Calculations on the reaction O-TaCl4* + BH3 → O-TaHCl3* + BH2Cl (ligand swap with a co-reactant; following O-H* + TaCl5 → O-TaCl4* + HCl; the grafted Ta is bonded to one O and one OH of the surface) on silanol-terminated SiO2(101) in the α-cristobalite structure, αOH = 4.9 OH/nm² (single silanols only) (1.63 nm² surface cell) with transition-state theory on rev-vdW-DF2//r2SCAN+rVV10 (remark: not checked against measurements; the products lie above the transition state; the saddle may be that of another motion) yield a base-10 logarithm of the per-site rate (s⁻¹, per free site) of barrier crossing from the gas at 1 Torr and 100 °C of -0.2, a base-10 logarithm of the per-site rate (s⁻¹, per free site) of barrier crossing from the gas at 1 Torr and 200 °C of 0.8, a base-10 logarithm of the per-site rate (s⁻¹, per free site) of barrier crossing from the gas at 1 Torr and 300 °C of 1.4, a base-10 logarithm of the per-site rate (s⁻¹, per free site) of barrier crossing from the gas at 1 Torr and 400 °C of 1.9, a log10 of the surface reaction rate constant in s⁻¹, starting from the adsorbed state, at 100 °C of 0.7 and a log10 of the surface reaction rate constant in s⁻¹, starting from the adsorbed state, at 200 °C of 3.8.
With LAK ΔSCF on r2SCAN geometries, we obtain for the metal atom (of those within 4 Å) whose 1s level changes most at interstitial H (charge +1) in a-InGaZnO4 model prepared by cooling at 3 K/ps (remark: not checked against measurements; a learned potential made the glass; without the cell's charged background, about 0.2 eV higher per unit of positive charge; some sites include a lasting rearrangement of the glass) a Ga 2p core-level shift (CLS) averaged over 5 Ga sites and referenced to the mean Ga binding energy in the defect-free film of -0.13 eV, a ΔEB(Ga 2p) relative to the Ga average in the defect-free film (minimum of 5 Ga sites) of -0.55 eV, an Eb(Ga 2p, highest of 5 Ga sites) − Eb(Ga 2p, defect-free film mean) of 0.08 eV, an In 3d core-level shift (CLS) averaged over 15 In sites and referenced to the mean In binding energy in the defect-free film of 0.25 eV, a ΔEB(In 3d) relative to the In average in the defect-free film (minimum of 15 In sites) of -0.12 eV and an Eb(In 3d, highest of 15 In sites) − Eb(In 3d, defect-free film mean) of 0.63 eV.